Calculated properties

With HSE06-D3(BJ)//r²SCAN+rVV10, we obtain for the reaction O-H* + (O)2Si(OEt)2* → (O)3Si(OEt)* + EtOH (later ligand exchange; following O-H* + Si(OEt)4 → O-Si(OEt)3* + EtOH and then O-H* + O-Si(OEt)3* → (O)2Si(OEt)2* + EtOH; the grafted Si is bonded to two O of the surface) on amorphous SiO2 with 4.1 OH per nm² (1.45 nm² cell) (remark: r2SCAN+rVV10 missed its lab check on barriers; may be largely strain; one patch of a glass that a learned potential made) a barrier height of 1.87 eV and a reverse reaction barrier relative to the adsorbed product state of 0.98 eV.